Q: What does PBEsol+DMFT give for the (110) surface of Zr₃Mn₂Au [P4/mmm, no. 123] (6.7 Å thick layer)?
A: The calculated band gap is 0.00 eV.

Task: estimate the rev-vdW-DF2 result for Al₃GaTeSeS₂ [Cm, no. 8].
Answer: volume 24.8 Å³/atom

Task: estimate the DSH result for Li₂MnBr₄ [Cmmm, no. 65].
Answer: calculated widest gap near the Fermi level 6.350 eV, calculated gap between filled and empty levels 6.350 eV and largest spin moment on one atom 4.753 μB

Task: estimate the DFT (r2SCAN) result for the (110) surface of MgMnF₄ [C2/c, no. 15] (9.2 Å thick layer).
Answer: ionization energy 5.75 eV

Q: What does vdW-DF2 give for Zn substituting for Pt in A15 Nb3Pt [Pm-3n] (1 in 8) (remark: doubtful: it includes the strain energy of another functional's geometry)?
A: The substitution energy is 1.18 eV.

Q: What does r²SCAN+D3(BJ) give for a niobium atom occupying an aluminum lattice site (next to 1 N) in Al₆C₃N₂ [R3̄m, no. 166] (1/24 substitution)?
A: The substitution energy is 2.08 eV.

Q: What does TASK give for a neutral tin vacancy (5-fold site) in Sr₂Mg₄Sn₃Bi [P4̄m2, no. 115] (calculated in a cell of 30 atoms) (remark: doubtful)?
A: The density of states within about 0.4 eV of the Fermi level is 0.242 states/eV per atom.

Task: estimate the hybrid DFT (HSE06) result for the (110) surface of InSn₃Se₄ [P4/mmm, no. 123] (8.9 Å thick layer).
Answer: density of states within about 0.2 eV of the Fermi level 0.162 states/eV per atom

Q: What does DFT (r2SCAN) give for the (001) surface of Y₂HfO₅ [Cmcm, no. 63] (16.1 Å thick layer)?
A: The ionization energy is 4.55 eV.

Task: estimate the HISS+SOC result for a (110) film of TiTaMoIr (about 9 Å thick, with Rh for the outermost Ir).
Answer: density of states within about 0.2 eV of the Fermi level 0.462 states/eV per atom

Task: estimate the HISS result for the (001) surface of Y2GaTe [Cmcm] (4.1 Å film) (remark: doubtful: it includes the strain energy of another functional's geometry).
Answer: surface energy 1.01 J/m2

Q: What does DFT (r2SCAN) give for the (101̄0) surface of Y₆RuGa₂ [P6̄2m, no. 189] (13.4 Å thick layer)?
A: The work function is 2.99 eV.

Q: What does DFT (PBEsol) give for a neutral Co vacancy in CoF2 [Pa-3] (24-atom cell) (remark: not the ground state)?
A: The density of states within about 0.4 eV of the Fermi level is 0.913 states/eV per atom, the spin polarisation near the Fermi level is -96.79 %, the net spin moment of the cell is 23 μB and the largest spin moment on one atom is 2.777 μB.

Q: What does hybrid DFT (HSE06) give for Ca₆SiGeN₆ [R3, no. 146]?
A: The calculated band gap is 1.22 eV.

Q: What does DFT (PBEsol) give for Cu3Si2 [R-3m]?
A: The density of states within about 0.2 eV of the Fermi level is 0.255 states/eV per atom.

Task: estimate the hybrid DFT (HSE06) result for a thin (100)-oriented layer of Mn₂Hg₅ (thickness of about 10 Å, with substitution of the outermost Hg by Cd).
Answer: density of states within about 0.2 eV of the Fermi level 0.304 states/eV per atom, spin polarisation near the Fermi level 1.97 % and largest spin moment on one atom 4.412 μB

Q: What does TM give for ordered Hf₀.₂Ti₀.₈N [I4/mmm, no. 139]?
A: The density of states within about 0.4 eV of the Fermi level is 0.416 states/eV per atom.

Task: estimate the SevenNet-l3i5 (machine-learned potential) result for the (110) surface of WRh [P4/mmm] (7.7 Å film).
Answer: surface energy 2.41 J/m2

Task: estimate the DFT (r2SCAN) result for IrCoCuAl [F4̄3m, no. 216].
Answer: volume 12.6 Å³/atom

Task: estimate the DFT (r2SCAN) result for the (110) surface of ZrCd [P4/nmm, no. 129] (6.5 Å thick layer).
Answer: work function 3.69 eV

Q: What does r²SCAN+D3(BJ) give for Cd substituting for Zn in AgZn4In [F-43m] (1 in 16) (remark: doubtful)?
A: The density of states within about 0.4 eV of the Fermi level is 0.255 states/eV per atom.

Q: What does PET-MAD-S 1.6 (machine-learned potential) give for the (100) surface of TiMoN [P4/nmm, no. 129] (7.6 Å thick layer)?
A: The surface energy is 3.23 J/m2.

Q: What does DFT (PBEsol) give for Zr5MnSb2 [I4/mcm]?
A: The volume is 20.6 Å³/atom.

Q: What does optB88-vdW give for the (001) surface of NbPtGe [Pnma, no. 62] (7.5 Å thick layer)?
A: The work function is 4.58 eV.

Q: What does hybrid DFT (HSE06) give for a neutral yttrium vacancy in Y₃IrAl₃SnGe [P3, no. 143] (calculated in a cell of 27 atoms)?
A: The density of states within about 0.4 eV of the Fermi level is 0.170 states/eV per atom.

Q: What does r²SCAN+rVV10 give for a neutral ruthenium vacancy (site 2 of 4) in Ru₂Co₃Ni [Pm, no. 6] (calculated in a cell of 36 atoms)?
A: The density of states within about 0.4 eV of the Fermi level is 1.025 states/eV per atom, the spin polarisation near the Fermi level is -28.59 %, the net spin moment of the cell is 41.69 μB and the largest spin moment on one atom is 2.006 μB.

Q: What does PET-MAD-S 1.6 (machine-learned potential) give for LaYGa₂Al₂ [P3̄m1, no. 164]?
A: The lowest optical phonon at the zone centre (negative if imaginary) is 68.19 cm⁻¹.

Q: What does hybrid DFT (HSE06) give for a neutral Bi-on-Ca antisite (site 1 of 2) in Ca2SnBiO6 [R3] (30-atom cell, from the pure elements) (remark: doubtful: it includes the strain energy of another functional's geometry)?
A: The defect formation energy is 3.27 eV.

Q: What does SevenNet-l3i5 (machine-learned potential) give for a molybdenum atom occupying a tantalum lattice site in TaCo₇ [Fm3̄m, no. 225] (1/4 substitution)?
A: The substitution energy is 0.84 eV.

Task: estimate the hybrid DFT (HSE06) result for an aluminum atom occupying a silicon lattice site (site 2 of 2) in ZrNb₂Si₂C₅ [P3m1, no. 156] (1/8 substitution).
Answer: substitution energy -0.04 eV

Q: What does DFT (LDA) give for the (001) surface of YNbSi [P4/nmm, no. 129] (15.4 Å thick layer)?
A: The calculated band gap is 0.00 eV.

Q: What does DFT (PBEsol) give for a thin (001)-oriented layer of LaPdGe₂ (thickness of about 9 Å, with substitution of the outermost La by Y)?
A: The work function is 4.23 eV.